amorphous SiO$_{2}$ with 4.1 OH/nm², band of the rock of CH3 bonded to C (mixed with the rock of CH3 bonded to N; the higher in wavenumber of 2 such; one mode per cell) at the reacting site before the step O-H* + (O)2Hf(NEtMe)2* → (O)3Hf(NEtMe)* + HNEtMe (earlier: Hf(NEtMe)4 binds at O-H and loses NEtMe as HNEtMe, then the grafted group loses NEtMe as HNEtMe to another O-H), computational cell 1.5 nm² in area by PBEsol (remark: such values missed their lab check in r2SCAN+rVV10; one small patch, and a learned potential made the glass) => wave number (harmonic) 1034 cm^-1